Computed values

With band alignment (HSE06, as a correction to r2SCAN+rVV10), we obtain for the (10-10) surface of I9 Ir1 Rb3 Rh1 [P-6m2, #187] (against: TiO2) (remark: about 0.5 eV more on a face of like energy) a hole barrier height from rutile TiO₂ (HSE06) of -2.59 eV and a lower of the electron and hole barriers from rutile TiO₂ at the HSE06 level of -2.59 eV.